Computed values

AlCo₂Si (Fm3̄m, cubic), ε_biax = +1.6% in the (110) plane by HISS (remark: without LO-TO splitting) -> highest Γ-point phonon frequency 382 1/cm
NaAgAl2S2Te2 (C2) by rMS-RPBEl -> calculated smallest direct gap 2.347 eV
ZnCu₆Ni (P4/mmm, tetragonal) by HSE06 -> average DOS within approximately ±0.2 eV of the Fermi level 0.259 states/eV per atom
In4SOTe4 (Imm2) by HSE06 -> O–neighbour distance averaged over the 2 closest atoms 1.994 Å